First-principles data

Crystal	Space group	Method	Remark	E_mix (ref. Fr3ScF6 and Cs3ScF6, both I4/m) [meV atom⁻¹]
FrCs2ScF6	I4/m	r²SCAN+SOC	doubtful: the cell and its end members may not have kept one structure	8.102